Relaxed structures from a DFT study of Sb on Al's site at the Al core of the 90° Shockley partial in AlSb (F-43m)

They can include metastable forms and reference structures, such as a clean host or a free molecule. Learned potentials proposed many of the starting structures, and made any amorphous part.

The defect in the dipole's cell (Al287Sb289), relaxed in r2SCAN:
576
Lattice="21.3824 -21.4636 0.0156 23.9224 21.4636 -0.0279 0 0 17.4789" pbc="T T T"
Sb 22.241 -18.335 0.016
Al 24.73 -17.422 0.024
Sb 17.062 -14.748 0.012
Sb 24.626 -14.748 0.014
Al 19.587 -13.852 0.017
Al 27.107 -13.799 0.015
Sb 11.951 -11.197 0.021
Sb 19.558 -11.171 0.015
Sb 27.086 -11.141 0.008
Al 22.084 -10.278 0.013
Sb 22.124 -7.602 0.016
Sb 29.62 -7.606 0.007
Al 9.369 -6.695 0.023
Al 17.093 -6.704 0.007
Al 24.648 -6.697 0.011
Al 32.131 -6.74 0.024
Sb 32.173 -4.081 0.023
Sb 9.272 -4.004 0.03
Sb 17.228 -4.024 0.004
Sb 24.773 -4.024 0.016
Al 4.169 -3.126 0.019
Al 19.799 -3.133 0.009
Al 27.297 -3.107 0
Sb 20.167 -0.472 0.01
Sb 27.64 -0.447 -0.004
Al 1.249 0.46 0.031
Al 22.698 0.458 -0.003
Sb 23.033 3.123 0.009
Sb 30.648 3.073 -0.001
Sb 38.579 3.081 0.009
Sb 8.278 3.156 -0.002
Sb 15.659 3.259 0.024
Al 33.266 3.885 0.039
Al 25.576 4.031 0.007
Al 41.093 4.035 -0.008
Al 18.156 4.086 0.015
Sb 33.315 6.609 0.016
Sb 18.208 6.737 0.009
Sb 25.69 6.71 0.006
Al 35.854 7.547 -0.007
Al 13.226 7.623 -0.012
Al 20.713 7.62 0.003
Al 28.229 7.595 0.01
Sb 20.729 10.285 0.003
Sb 28.264 10.279 0.003
Al 15.723 11.132 0.019
Al 23.234 11.186 -0.003
Al 30.799 11.162 0.011
Sb 15.694 13.785 0.046
Sb 23.189 13.86 -0.01
Sb 30.768 13.854 -0.002
Al 18.186 14.683 -0.014
Al 25.698 14.756 -0.009
Sb 25.583 17.433 -0.019
Al 20.548 18.312 -0.016
Sb 3.806 -0.453 0.095
Al 8.571 0.485 0.094
Al 34.692 -3.298 0.159
Al 15.121 0.671 0.319
Sb 35.166 -0.682 0.61
Al 12.781 0.706 1.453
Sb 37.817 -0.654 1.913
Sb 13.333 -3.907 2.035
Al 13.259 -6.622 2.125
Sb 31.243 -0.481 2.121
Sb 11.951 3.191 2.093
Al 9.465 7.654 2.134
Sb 18.482 -18.323 2.194
Al 20.988 -17.418 2.203
Sb 20.865 -14.745 2.198
Sb 28.357 -14.706 2.179
Al 15.739 -13.901 2.197
Al 23.373 -13.849 2.199
Sb 15.743 -11.194 2.193
Sb 23.339 -11.176 2.195
Sb 30.827 -11.165 2.171
Al 10.69 -10.254 2.209
Al 18.283 -10.287 2.201
Al 25.845 -10.265 2.198
Al 33.349 -10.347 2.186
Sb 33.337 -7.707 2.186
Sb 18.328 -7.596 2.209
Sb 25.878 -7.598 2.196
Sb 10.706 -7.533 2.204
Al 20.873 -6.707 2.203
Al 28.392 -6.707 2.188
Sb 5.489 -4.002 2.21
Sb 21.005 -4.027 2.213
Sb 28.485 -4.037 2.187
Al 38.249 -3.284 2.167
Al 31 -3.159 2.2
Al 15.981 -3.075 2.169
Al 23.551 -3.115 2.199
Sb 23.864 -0.446 2.208
Al 19.051 0.443 2.228
Al 26.412 0.472 2.167
Al 42.819 0.476 2.165
Sb 4.593 3.122 2.191
Sb 19.309 3.113 2.2
Sb 26.822 3.132 2.195
Al 37.162 3.874 2.181
Al 21.82 4.028 2.199
Al 29.408 3.996 2.19
Al 7.038 4.103 2.172
Al 14.399 4.178 2.167
Sb 37.121 6.601 2.175
Sb 21.93 6.702 2.191
Sb 29.497 6.688 2.194
Sb 14.459 6.81 2.192
Al 32.059 7.543 2.209
Al 16.978 7.617 2.194
Al 24.447 7.612 2.191
Sb 16.98 10.267 2.198
Sb 24.484 10.291 2.186
Sb 32.088 10.258 2.193
Al 19.477 11.165 2.189
Al 27.005 11.189 2.187
Sb 19.433 13.829 2.183
Sb 26.977 13.872 2.18
Al 21.924 14.74 2.178
Al 29.501 14.776 2.186
Sb 21.807 17.411 2.166
Al 24.291 18.327 2.167
Sb 23.957 21.001 2.176
Al 35.836 -6.858 2.275
Al 8.01 -3.056 2.256
Sb 16.551 -0.453 2.263
Al 5.089 0.469 2.266
Sb 34.513 3.012 2.28
Sb 35.795 -4.216 2.369
Sb 7.694 -0.377 2.437
Al 33.723 0.426 2.549
Sb 12.782 -0.418 3.951
Al 38.906 0.439 4.199
Sb 14.505 -7.528 4.348
Al 12.152 -3.017 4.269
Sb 41.503 -0.461 4.272
Al 30.093 0.443 4.303
Sb 15.56 3.118 4.322
Sb 38.555 3.102 4.345
Al 41.092 4.021 4.342
Al 10.726 4.146 4.294
Sb 10.721 6.793 4.3
Al 20.543 18.335 4.338
Sb 22.245 -18.333 4.388
Al 24.736 -17.424 4.393
Sb 17.058 -14.761 4.377
Sb 24.621 -14.755 4.383
Al 19.585 -13.863 4.381
Al 27.115 -13.849 4.381
Sb 11.955 -11.195 4.388
Sb 19.559 -11.182 4.38
Sb 27.072 -11.188 4.378
Al 22.084 -10.286 4.381
Al 29.576 -10.314 4.363
Al 14.481 -10.243 4.368
Sb 29.57 -7.666 4.371
Sb 22.127 -7.61 4.382
Al 32.092 -6.884 4.371
Al 17.069 -6.667 4.392
Al 24.648 -6.7 4.38
Al 9.447 -6.56 4.392
Sb 32.076 -4.255 4.36
Sb 39.477 -4.094 4.382
Sb 17.168 -3.976 4.406
Sb 24.772 -4.027 4.38
Sb 9.478 -3.82 4.398
Al 4.141 -3.136 4.385
Al 19.762 -3.112 4.397
Al 27.296 -3.122 4.371
Sb 3.774 -0.464 4.386
Sb 27.573 -0.452 4.368
Al 15.285 0.434 4.42
Al 1.246 0.464 4.371
Al 22.686 0.459 4.423
Sb 23.04 3.125 4.387
Sb 30.655 3.087 4.4
Sb 8.239 3.266 4.367
Al 18.069 4.008 4.372
Al 25.58 4.038 4.378
Sb 33.315 6.631 4.422
Sb 18.178 6.677 4.374
Sb 25.701 6.72 4.375
Al 35.864 7.55 4.368
Al 20.685 7.586 4.375
Al 28.241 7.614 4.372
Al 13.218 7.659 4.374
Sb 13.21 10.299 4.375
Sb 20.715 10.256 4.37
Sb 28.289 10.306 4.368
Al 15.735 11.11 4.391
Al 23.22 11.169 4.371
Al 30.827 11.213 4.367
Sb 15.718 13.751 4.418
Sb 23.179 13.844 4.364
Sb 30.836 13.923 4.361
Al 18.185 14.703 4.372
Al 25.685 14.744 4.363
Sb 25.563 17.419 4.354
Al 34.509 -3.318 4.542
Sb 20.132 -0.45 4.475
Al 33.284 3.918 4.471
Al 8.821 0.68 4.705
Sb 33.992 -0.695 5.021
Al 11.185 0.671 5.77
Sb 31.385 -0.666 6.347
Sb 37.924 -0.505 6.442
Sb 11.919 3.175 6.441
Sb 30.829 -11.169 6.547
Al 13.253 -6.608 6.55
Sb 13.313 -3.895 6.54
Al 30.963 -3.295 6.543
Al 38.212 -3.184 6.545
Al 42.748 0.454 6.485
Al 14.411 4.055 6.514
Sb 14.44 6.717 6.539
Al 9.474 7.642 6.499
Sb 19.438 13.81 6.546
Sb 26.966 13.853 6.546
Al 21.92 14.75 6.543
Al 29.488 14.749 6.541
Sb 21.8 17.427 6.53
Al 24.287 18.339 6.535
Sb 23.942 21.015 6.52
Sb 18.45 -18.337 6.563
Al 20.966 -17.435 6.57
Sb 20.851 -14.758 6.571
Sb 28.359 -14.706 6.578
Al 23.363 -13.862 6.569
Al 15.787 -13.849 6.564
Sb 15.765 -11.155 6.551
Sb 23.328 -11.187 6.569
Al 10.693 -10.25 6.571
Al 18.303 -10.274 6.564
Al 25.835 -10.283 6.562
Al 33.34 -10.316 6.575
Sb 33.33 -7.674 6.582
Sb 18.347 -7.592 6.56
Sb 25.862 -7.617 6.567
Sb 10.706 -7.532 6.571
Al 35.843 -6.854 6.606
Al 20.889 -6.705 6.567
Al 28.376 -6.746 6.561
Sb 28.443 -4.085 6.564
Sb 5.465 -4.036 6.556
Sb 21.026 -4.03 6.566
Al 7.971 -3.072 6.559
Al 23.573 -3.118 6.572
Al 15.927 -3.042 6.61
Sb 23.924 -0.454 6.588
Sb 7.372 -0.448 6.647
Al 4.887 0.459 6.604
Al 18.836 0.453 6.646
Al 26.453 0.478 6.577
Sb 4.593 3.132 6.563
Sb 19.274 3.108 6.566
Sb 26.818 3.142 6.568
Sb 34.731 3.08 6.647
Al 21.802 4.016 6.565
Al 29.386 4.023 6.563
Al 37.27 3.999 6.569
Al 7.053 4.103 6.571
Sb 21.923 6.694 6.562
Sb 29.491 6.709 6.563
Sb 37.187 6.691 6.551
Al 16.953 7.575 6.556
Al 24.443 7.6 6.56
Al 32.041 7.591 6.579
Sb 16.976 10.227 6.566
Sb 24.479 10.278 6.555
Sb 32.081 10.291 6.559
Al 19.472 11.145 6.553
Al 27.002 11.172 6.554
Sb 35.804 -4.211 6.654
Sb 16.218 -0.37 6.779
Al 35.463 0.479 6.87
Sb 11.143 -0.436 8.275
Al 11.79 -3.036 8.618
Al 10.741 4.127 8.621
Al 27.109 -13.809 8.747
Sb 27.085 -11.15 8.749
Al 14.493 -10.265 8.743
Al 29.594 -10.268 8.729
Sb 14.537 -7.564 8.716
Sb 29.616 -7.61 8.748
Al 17.096 -6.696 8.749
Sb 39.468 -4.11 8.713
Sb 17.231 -4.017 8.741
Sb 41.622 -0.468 8.707
Sb 27.771 -0.449 8.69
Al 30.376 0.444 8.68
Al 39.078 0.4 8.66
Sb 8.305 3.133 8.72
Sb 30.7 3.11 8.717
Sb 38.569 3.067 8.745
Sb 15.639 3.267 8.735
Al 41.085 4.022 8.733
Sb 18.205 6.737 8.749
Sb 10.714 6.773 8.68
Al 13.219 7.626 8.716
Al 20.709 7.622 8.745
Al 35.871 7.566 8.739
Sb 13.21 10.271 8.733
Sb 20.726 10.287 8.744
Sb 28.266 10.275 8.744
Al 15.73 11.102 8.745
Al 23.231 11.189 8.738
Sb 23.186 13.864 8.731
Sb 30.769 13.855 8.735
Al 18.182 14.693 8.721
Al 25.695 14.758 8.729
Sb 25.578 17.435 8.72
Al 20.539 18.32 8.717
Sb 22.236 -18.337 8.758
Al 24.728 -17.426 8.755
Sb 17.06 -14.755 8.754
Sb 24.625 -14.752 8.755
Al 19.585 -13.855 8.758
Sb 11.958 -11.181 8.76
Sb 19.559 -11.171 8.755
Al 22.085 -10.277 8.755
Sb 22.13 -7.598 8.758
Al 32.13 -6.753 8.766
Al 9.368 -6.683 8.756
Al 24.656 -6.693 8.757
Sb 32.178 -4.09 8.763
Sb 9.277 -3.998 8.753
Sb 24.792 -4.016 8.759
Al 4.166 -3.125 8.75
Al 19.803 -3.127 8.757
Al 27.328 -3.109 8.758
Sb 3.782 -0.456 8.829
Sb 20.173 -0.466 8.76
Al 1.224 0.456 8.767
Al 8.664 0.454 8.77
Al 22.715 0.456 8.763
Sb 23.035 3.123 8.752
Al 25.578 4.03 8.758
Al 33.306 3.953 8.786
Al 18.139 4.086 8.75
Sb 25.692 6.708 8.75
Sb 33.323 6.658 8.75
Al 28.232 7.59 8.756
Al 30.798 11.165 8.751
Sb 15.71 13.744 8.762
Al 34.7 -3.292 8.878
Al 15.116 0.679 9.06
Sb 35.178 -0.679 9.234
Al 12.717 0.705 10.078
Sb 13.322 -3.881 10.759
Sb 37.808 -0.648 10.762
Sb 11.951 3.193 10.786
Al 9.46 7.662 10.849
Sb 18.473 -18.328 10.938
Al 20.979 -17.42 10.941
Sb 20.864 -14.746 10.939
Sb 28.359 -14.715 10.918
Al 15.743 -13.898 10.94
Al 23.372 -13.846 10.936
Sb 15.748 -11.189 10.932
Sb 23.343 -11.173 10.936
Sb 30.821 -11.158 10.913
Al 18.287 -10.283 10.942
Al 25.851 -10.259 10.936
Al 33.338 -10.331 10.932
Sb 33.325 -7.689 10.947
Sb 18.337 -7.592 10.948
Sb 25.891 -7.591 10.939
Sb 10.707 -7.528 10.937
Al 20.883 -6.702 10.945
Al 28.406 -6.694 10.935
Al 13.258 -6.606 10.869
Sb 5.484 -4.003 10.945
Sb 28.519 -4.024 10.944
Al 38.235 -3.281 10.917
Al 15.982 -3.083 10.908
Al 23.579 -3.108 10.947
Sb 23.955 -0.445 10.941
Al 26.546 0.451 10.92
Al 42.79 0.468 10.903
Sb 4.596 3.123 10.927
Sb 19.305 3.117 10.934
Sb 26.849 3.123 10.929
Al 37.166 3.871 10.926
Al 21.819 4.031 10.938
Al 29.435 3.976 10.945
Al 7.046 4.091 10.861
Al 14.398 4.179 10.882
Sb 37.131 6.601 10.917
Sb 21.929 6.705 10.931
Sb 29.511 6.674 10.931
Sb 14.456 6.811 10.924
Al 16.976 7.619 10.933
Al 24.447 7.613 10.932
Sb 16.977 10.268 10.942
Sb 24.483 10.292 10.925
Sb 32.091 10.263 10.934
Al 19.472 11.172 10.927
Al 27.005 11.188 10.925
Sb 19.425 13.837 10.922
Sb 26.975 13.872 10.918
Al 21.917 14.746 10.916
Al 29.499 14.773 10.921
Sb 21.795 17.416 10.905
Al 24.281 18.329 10.902
Sb 23.935 21.001 10.91
Al 10.694 -10.251 10.951
Al 35.846 -6.91 10.976
Sb 35.816 -4.296 11.042
Sb 21.026 -4.021 10.952
Al 31.044 -3.15 10.963
Al 8.01 -3.075 10.972
Sb 16.542 -0.457 11.002
Sb 31.339 -0.48 10.955
Al 19.048 0.446 10.974
Al 5.077 0.47 10.989
Sb 34.522 3.048 10.998
Al 32.066 7.549 10.959
Sb 7.7 -0.391 11.106
Al 33.824 0.443 11.176
Sb 12.829 -0.471 12.609
Al 10.726 4.185 12.941
Al 12.122 -3.075 13.015
Al 38.938 0.4 13.001
Sb 15.568 3.127 13.041
Sb 10.715 6.823 13.032
Sb 22.247 -18.33 13.125
Al 24.737 -17.414 13.125
Sb 17.057 -14.769 13.118
Sb 24.626 -14.745 13.121
Al 19.582 -13.864 13.122
Al 27.118 -13.832 13.111
Sb 11.958 -11.199 13.128
Sb 19.563 -11.182 13.12
Sb 27.088 -11.167 13.117
Al 22.088 -10.282 13.121
Al 29.59 -10.275 13.104
Al 14.481 -10.245 13.107
Sb 22.14 -7.605 13.122
Sb 29.608 -7.619 13.12
Sb 14.508 -7.526 13.084
Al 32.118 -6.762 13.128
Al 17.074 -6.671 13.131
Al 24.662 -6.689 13.123
Al 9.444 -6.585 13.13
Sb 39.472 -4.085 13.132
Sb 17.177 -3.979 13.14
Sb 24.806 -4.018 13.124
Sb 9.457 -3.841 13.13
Al 4.138 -3.139 13.118
Al 19.772 -3.113 13.13
Al 27.338 -3.105 13.139
Sb 35.122 -0.684 13.129
Sb 3.775 -0.465 13.114
Sb 41.544 -0.454 13.054
Sb 27.711 -0.448 13.139
Al 1.241 0.466 13.1
Al 22.715 0.456 13.137
Sb 23.049 3.123 13.117
Sb 38.543 3.074 13.096
Sb 8.241 3.31 13.109
Al 18.085 4.016 13.111
Al 25.595 4.028 13.113
Al 41.071 4.009 13.087
Sb 18.174 6.685 13.116
Sb 25.707 6.712 13.109
Al 35.867 7.543 13.111
Al 20.684 7.59 13.113
Al 28.247 7.604 13.108
Al 13.223 7.665 13.102
Sb 13.21 10.306 13.115
Sb 20.712 10.26 13.107
Sb 28.29 10.298 13.104
Al 15.734 11.124 13.135
Al 23.217 11.172 13.109
Al 30.827 11.205 13.111
Sb 23.175 13.847 13.101
Sb 30.83 13.916 13.1
Al 18.18 14.715 13.115
Al 25.682 14.745 13.099
Sb 25.558 17.42 13.09
Al 20.541 18.343 13.084
Sb 32.147 -4.115 13.161
Al 34.638 -3.258 13.193
Sb 20.153 -0.451 13.201
Al 15.322 0.455 13.172
Sb 30.672 3.073 13.153
Al 33.285 3.904 13.215
Sb 33.323 6.622 13.164
Sb 15.71 13.764 13.162
Al 30.294 0.391 13.263
Al 8.607 0.714 13.396
Sb 11.164 0.691 14.578
Al 42.8 0.461 15.234
Sb 11.916 3.367 15.174
Al 9.471 7.655 15.242
Sb 18.455 -18.335 15.303
Al 20.968 -17.429 15.309
Sb 20.858 -14.752 15.309
Sb 28.355 -14.687 15.315
Al 15.772 -13.868 15.3
Al 23.369 -13.851 15.309
Sb 15.76 -11.171 15.287
Sb 23.339 -11.175 15.308
Sb 30.834 -11.157 15.286
Al 10.692 -10.261 15.312
Al 18.298 -10.283 15.302
Al 25.847 -10.26 15.299
Al 33.343 -10.295 15.311
Sb 33.336 -7.651 15.318
Sb 18.347 -7.6 15.298
Sb 25.89 -7.591 15.307
Sb 10.704 -7.54 15.313
Al 20.889 -6.709 15.303
Al 28.405 -6.69 15.305
Al 13.254 -6.628 15.291
Sb 5.457 -4.04 15.296
Sb 21.026 -4.035 15.3
Sb 28.529 -4.027 15.321
Sb 13.324 -3.904 15.273
Al 38.228 -3.154 15.303
Al 7.974 -3.111 15.302
Al 23.572 -3.119 15.302
Al 15.945 -3.047 15.346
Al 31.025 -3.046 15.325
Sb 23.924 -0.456 15.308
Sb 31.712 -0.487 15.337
Sb 37.933 -0.484 15.272
Al 4.876 0.467 15.333
Al 26.455 0.467 15.291
Sb 4.59 3.139 15.299
Sb 19.281 3.108 15.303
Sb 26.824 3.134 15.304
Al 21.81 4.015 15.297
Al 29.396 4.022 15.308
Al 37.233 3.951 15.306
Al 7.04 4.127 15.327
Al 14.504 4.053 15.267
Sb 14.43 6.716 15.277
Sb 21.925 6.694 15.296
Sb 29.491 6.707 15.303
Sb 37.172 6.656 15.294
Al 16.953 7.583 15.302
Al 24.447 7.598 15.293
Al 32.046 7.573 15.323
Sb 16.966 10.24 15.316
Sb 24.48 10.277 15.29
Sb 32.082 10.279 15.302
Al 19.469 11.143 15.293
Al 27.003 11.17 15.289
Sb 19.435 13.806 15.284
Sb 26.965 13.852 15.282
Al 21.918 14.747 15.285
Al 29.487 14.743 15.282
Sb 21.802 17.422 15.27
Al 24.29 18.336 15.277
Sb 23.979 21.015 15.269
Al 35.844 -6.813 15.354
Sb 35.81 -4.171 15.391
Sb 7.378 -0.471 15.409
Al 18.852 0.452 15.371
Sb 34.695 3 15.386
Sb 16.23 -0.374 15.52
Al 35.299 0.349 15.533
Sb 11.076 -0.47 17.226
Al 30.21 0.399 17.315
Al 11.813 -3.122 17.369
Al 39.175 0.442 17.385
Sb 10.713 6.784 17.421
Al 14.488 -10.283 17.476
Al 29.597 -10.265 17.472
Sb 14.537 -7.582 17.453
Sb 39.479 -4.125 17.453
Sb 41.681 -0.471 17.453
Al 10.714 4.137 17.455
Sb 13.214 10.269 17.461
